DFT results

adsorbed SiF₄ on bare Ni(111), coverage 1.20 per nm², intact
functional: r2SCAN+rVV10
shortest nonbonded distance from F of the adsorbed species to Ni of the substrate surface: 2.99 Å
largest Δr(Si–F) upon adsorption: 0.004 Å